Simulation summary

HfSSe, sheet, biaxial in-plane strain ε = +1.5%
functional: DFT (LDA)
remark: doubtful
electron affinity: 5.17 eV

bismuth selenide Bi2Se3, sheet, biaxial in-plane strain ε = +3%
functional: DFT-HSE06
electron affinity: 5.40 eV

hafnium titanium selenide Hf4TiSe10, sheet, biaxial in-plane strain ε = +2%
functional: DFT-r2SCAN
electron affinity: 5.38 eV

W2SSe3, sheet
functional: r²SCAN+rVV10
remark: doubtful
electron affinity: 3.57 eV

tungsten molybdenum sulfide WMoS4, sheet, biaxial in-plane strain ε = +2.25%
functional: TPSS
electron affinity: 4.38 eV

chromium chloride CrCl3, sheet, in the CrBr3 lattice
functional: DFT-r2SCAN
electron affinity: 5.50 eV

Sn2S3Se, sheet
functional: DFT (LDA)
remark: doubtful
electron affinity: 5.39 eV

GeS, sheet
functional: DFT-PBE
remark: doubtful: it relaxed to a cell whose proportions differ from the given one's by over 8%
electron affinity: 3.34 eV

GeSnS2Se2, sheet
functional: PBE+D3(BJ)
electron affinity: 5.54 eV

ZrSSe, sheet
functional: optB88-vdW
remark: doubtful
electron affinity: 5.41 eV

WMoSeTe3, sheet
functional: DFT-HSE06
remark: doubtful
electron affinity: 3.69 eV

BiSbSe2Te, sheet, biaxial in-plane strain ε = +0.75%
functional: rSCAN
electron affinity: 4.77 eV

GeBiSbTe4, sheet, uniaxial strain εxx = -1.5%, x ∥ shortest lattice vector
functional: DFT-PBEsol
remark: doubtful
electron affinity: 4.16 eV

silver bromide AgBr, sheet, in the AgI lattice
functional: r²SCAN+D3(BJ)
electron affinity: 4.27 eV

cadmium zinc chloride CdZnCl4, sheet, in the MgZnCl4 lattice
functional: DFT-HSE06
electron affinity: 2.78 eV

WSSe, sheet, biaxial in-plane strain ε = -1%
functional: DFT-PBE
electron affinity: 3.62 eV

hafnium tin sulfide HfSnS4, sheet
functional: DFT-PBEsol
electron affinity: 6.26 eV

HfZrN2Br2, sheet, +6% in-plane uniaxial strain perpendicular to the shortest lattice vector, other dimensions fixed
functional: DFT-PBE
remark: doubtful
electron affinity: 4.45 eV

GeSb2SeTe3, sheet
functional: r²SCAN+rVV10
remark: doubtful
electron affinity: 5.24 eV

PtAsF, sheet, +3% uniaxial strain in its plane, at right angles to a shortest lattice vector
functional: DFT-r2SCAN
remark: doubtful
electron affinity: 4.23 eV

molybdenum sulfide MoS2, sheet, uniaxial strain εyy = -1.6%, y in-plane and ⊥ shortest lattice vector
functional: DFT-PBEsol
electron affinity: 4.02 eV

As2S3, sheet, uniaxial strain εyy = +1%, y in-plane and ⊥ shortest lattice vector
functional: PBEsol+D3
electron affinity: 3.76 eV

cadmium chloride CdCl2, sheet
functional: DFT (LDA)
electron affinity: 3.71 eV

silver bismuth chloride AgBiCl4, sheet, in the NaBiCl4 lattice
functional: PW91
electron affinity: 4.81 eV